Task: estimate the rev-vdW-DF2 result for the reaction RhCp(CO)2* → Rh(CO)2* + (Cp)* on Rh(211) precovered with 1.7 (Cp) per nm² (supercell area of 1.78 nm²) (remark: the layer rearranges into a higher form than its reference, and a lower one may exist; the search may have missed a lower arrangement of the layer).
Answer: Rh–C distance in the transition state, breaking bond 3.25 angstrom, modulus of the imaginary harmonic frequency of the transition structure on a rigid slab 78 1/cm, q_ads(TS), net Bader charge -0.62 e and ZPE correction to E_a,fwd -0.01 eV